formula	case	theory	remark	result
freestanding HfO2 membrane with (010) faces and 4 cation layers, derived from the antipolar orthorhombic Pbca polymorph	bare slab, Miller indices for a 10.0 × 5.2 × 5.0 Å cell	HSE06 on r2SCAN+rVV10 geometries	not checked against measurements; it may have no barrier to the lower form; only metastable; the k-mesh can miss a band edge	electron affinity (from the bulk band edge, mean of both faces) 3.95 eV
substrate-free Hf0.5Zr0.5O2 film 5 cation layers thick, cut parallel to the (001) plane of the tetragonal P42/nmc crystal	Miller indices referred to a 3.6 × 3.6 × 5.2 Å cell, alternating Hf and Zr planes, clean surface	HSE06 on r2SCAN+rVV10 geometries	not checked against measurements; the k-mesh can miss a band edge	electron affinity (from the bulk band edge, mean of both faces) 2.98 eV
unsupported c-ZrO2(111) film (P-43m, 3 cation layers)	no adsorbates, symmetry imposed	HSE06 on r2SCAN+rVV10 geometries	not checked against measurements; keeps its phase only while its symmetry is held; the k-mesh can miss a band edge	electron affinity (from the bulk band edge, face with the higher vacuum level) 2.55 eV; electron affinity (from the bulk band edge, face with the lower vacuum level) 2.50 eV